First-principles data

At the rev-vdW-DF2 level, TaNbO5 (space group Pm) (+1% uniaxial strain along [100]) shows a theoretical band gap of 1.81 eV. At the PBEsol level, SiGeCO6 (space group P2) shows a theoretical band gap of 4.21 eV.